Simulation summary

formula, space group, theory, ΔH_f [eV atom⁻¹]
Ir₃PtGa₄, "P4/mmm, No. 123", PET-OMat-S (machine-learned potential), -0.40